formula  space group  case  functional  result
monoclinic Hf2Pd3Au4  No. 12  +2.4% [010] uniaxial strain, lateral dimensions fixed  PBEsol  density of states N(E) averaged over approximately E_F ± 0.2 eV 0.335 states/eV per atom; energy relative to the unstrained structure 7.096 meV per atom; stress along the uniaxial loading direction (positive for tension) 5.517 GPa
orthorhombic Mn4Pt2ZnCu  No. 21  -  HSE06  net spin moment 0.02 μB/atom